Bi$_{8}$Se$_{9}$ in R$\bar{3}$m, Bi–Se exchange defect, charge: 0 / r2SCAN+rVV10 / energy to exchange two nearby atoms 0.19 eV
K$_{2}$TiO$_{3}$ in Cmcm, aluminum dopant on a titanium site / r2SCAN with HSE06 band edges / zero phonon line (electron capture at charge 0) 3.69 eV / relaxation energy (electron capture at charge 0) 1.29 eV / mean phonon energy (electron capture at charge 0) 55 meV / lower bound on the Huang Rhys factor (electron capture at charge 0) 23.6 / classical barrier to nonradiative capture (electron capture at charge 0) 1.11 eV / emission peak if radiative (electron capture at charge 0) 2.39 eV
ZrSiO4 in I41/amd, N on O's site next to Y on Zr's site / r²SCAN / binding energy (positive if they attract) (N_O(+1) + Y_Zr(-1) → N_O–Y_Zr(0)) 0.47 eV / binding energy (positive if they attract) (N_O(0) + Y_Zr(-1) → N_O–Y_Zr(-1)) -0.19 eV / binding energy (positive if they attract) (N_O(-1) + Y_Zr(-1) → N_O–Y_Zr(-2)) -0.66 eV
BaCu(CO$_{3}$)F$_{2}$ in Pbcm, neutral missing oxygen atom, Wyckoff 4d, x = 0.12, y = 0.8, z = 0.25, oxygen-rich growth conditions / r²SCAN / unrelaxed formation energy 4.74 eV / change of net moment -2 μB
SiO2, N migration by the vacancy mechanism, α-quartz, on O's site, paired with a vacancy of O, charge -1 / RPA+ on HSE06's orbitals (remark: At the highest saddle the closed shell isn't the lowest electronic state; this method missed its lab check) / migration barrier (along [0 0 1]) 4.92 eV
BaCaGa$_{4}$O$_{8}$ in Imm2, missing oxygen atom, 4d site at (0, 0.33, 0.08) / HSE (remark: further charges may be stable) / transition level above valence band (+2/0) 2.73 eV / transition level below conduction band (+2/0) 2.20 eV
LaTi$_{0.5}$Ga$_{0.5}$O$_{3}$ in Pnma, random substitutional alloy / r2SCAN+U / mean nearest neighbour distances (Ti–O) 2.04 Å / mean nearest neighbour distances (Ga–O) 2.00 Å
AlSb0.636P0.364 in F-43m, random alloy / HSE / calculated band gap with spin-orbit coupling 1.52 eV / calculated gap bowing 1.40 eV